First-principles data

At the GGA-PBEsol level, LaIr2SiGe (I212121) shows an average volume per atom of 17.8 Å³/atom.

At the r²SCAN level, a vanadium atom occupying a titanium lattice site in Sr<sub>2</sub>TiO<sub>3</sub>F<sub>2</sub> (P4/nmm) (12.5% V substitution) shows a total magnetic moment per cell of 1 μ_B and a maximum local spin moment of 0.740 μ_B.

At the GGA-PBEsol level, a platinum atom occupying a palladium lattice site in TiPdTe<sub>4</sub> (P-3m1) (1 out of 4) shows a density of states within about 0.4 eV of the Fermi energy of 0.595 states/eV per atom.

According to LDA, a zirconium atom occupying a tantalum lattice site in Ta<sub>4</sub>Mo<sub>5</sub> (I4/mmm) (1 out of 12) has a density of states within about 0.4 eV of the Fermi energy of 0.701 states/eV per atom.